Calculated properties

gas-phase reaction [IrCl(CO)2]2 → 2 IrCl(CO)2 / CCSD(T)//PBE0-D3(BJ) (remark: not checked against measurements) / ΔH_diss at 298 K: 242.8 kJ mol⁻¹